Calculated properties

crystal & space group & case & method & remark & computed E$_{gap}$ [eV] & expt. \\
\hline
InSbS$_4$ & C2/m, monoclinic & - & DFT-HSE06 & - & 1.30 & - \\
Cd3SnSe4 & I-42m & +2% uniaxial strain along [100] & DFT-HSE06 & - & 1.56 & - \\
Rh$_2$RuLaB & P4/mmm, tetragonal & - & HSE12+SOC & - & 0.00 & - \\
cubic Mg$_2$Si & - & uniaxial [001] strain of +2.4% & DFT-PBEsol & doubtful: the gap is so narrow that the bands may be crossed or inverted & 0.05 & unstrained Mg2Si (cubic, Fm-3m): band gap = 0.77 eV \\
InAlSb2 & R3m & +1.6% uniaxial strain along [11-20], other dimensions held & HSEsol & - & 0.82 & - \\
Ga$_{12}$Ru$_3$Fe & Amm2, orthorhombic & ε$_{biax}$ = +2.4% in the (001) plane & DFT-PBEsol & - & 0.34 & - \\
SrMgS2O8 & P-3m1 & - & DD-r2SCANH & - & 10.27 & - \\
CdBa$_2$O$_3$ & P$\bar{3}$m1, trigonal & - & mBEEF & - & 2.37 & - \\